DFT results

[ωB97X-D3(BJ)] protolytic ligand exchange Rh(acac)(cod) + H₂O₂ → Rh(OOH)(cod) + Hacac in the gas phase, Hacac: acetylacetone (enol), acac: acetylacetonate, cod: 1,5-cyclooctadiene: length of the reacting Rh–O bond in the first reactant = 2.05 Å, MBO of the reacting Rh–O bond in reactant 1 = 0.70, q_Hirshfeld(Rh) in the first reactant = 0.34 e, bond distance d(H–O) (reactant 2, reacting bond) = 0.97 Å, H–O Mayer bond order in the second reactant (reacting bond) = 0.98
[ωB97X-D3(BJ)] the gas-phase ligand exchange Rh(hfac)(CO)2 + BH3 → RhH(CO)2 + BH2OC(CF3)(CHC(CF3)(O)), hfac: hexafluoroacetylacetonate: length of the reacting Rh–O bond in the first reactant = 2.05 Å, MBO of the reacting Rh–O bond in reactant 1 = 0.74, q_Hirshfeld(Rh) in the first reactant = 0.25 e, bond distance d(B–H) (reactant 2, reacting bond) = 1.20 Å, B–H Mayer bond order in the second reactant (reacting bond) = 0.98, Hirshfeld (stockholder) charge of boron in the second reactant = 0.18 e
[ωB97X-D3(BJ)] the product complex of the gas-phase silylation Rh(acac)(cod) + SiHCl3 → Rh(SiCl3)(cod) + Hacac, singlet; Hacac: acetylacetone (enol), acac: acetylacetonate, cod: 1,5-cyclooctadiene: Rh–O separation for the bond that undergoes scission in the reaction = 2.14 Å, Mayer bond order of the Rh–O bond broken in the reaction = 0.17, H–Si separation for the bond that undergoes scission in the reaction = 4.13 Å, Mayer bond order of the H–Si bond broken in the reaction = 0.00, rhodium–silicon distance for the bond that the reaction forms = 2.30 Å, Rh-Si Mayer bond order (bond formed by the reaction) = 0.90
[ωB97X-D3(BJ)] gas-phase silylation Rh(hfac)(CO)2 + SiHCl3 → Rh(SiCl3)(CO)2 + Hhfac, Hhfac: hexafluoroacetylacetone (enol), hfac: hexafluoroacetylacetonate: length of the reacting Rh–O bond in the first reactant = 2.05 Å, MBO of the reacting Rh–O bond in reactant 1 = 0.74, q_Hirshfeld(Rh) in the first reactant = 0.25 e, bond distance d(H–Si) (reactant 2, reacting bond) = 1.47 Å, H–Si Mayer bond order in the second reactant (reacting bond) = 0.94